Within DFT-r2SCAN, MnCu8Zn2 (space group P-1) is found to have a ΔE_f of -0.05 eV per atom.